DFT results

DD-r2SCAN predicts that the Sn–F complex (Sn_Si–Fᵢ) in c-Si (net spin 0 μB at charge +1 and 1 μB at charge 0, in a metastable form at charge +1) (remark: it has rearranged away from the named sites; one charge is never the lowest (negative U); the pair isn't bound at some charges) has a transition level above valence band (+1/0) of 0.96 eV and a transition level below conduction band (+1/0) of 0.19 eV.

r2SCAN meta-GGA predicts that Hf on In's site next to a vacancy of Ga in InGaZnO4 [P2/m] (with its cations ordered, on the In site with 6 O neighbours at a mean 2.19 Å, net spin 0 μB at charge +2 and 1 μB at charge +1, in a metastable form at charge +2 and +1) (remark: the same atoms are lower as another defect; the spin is unsure; may be a broken-symmetry spin state; this method missed its lab check) has a transition level above valence band (+2/+1) of 0.16 eV and a transition level below conduction band (+2/+1) of 1.63 eV.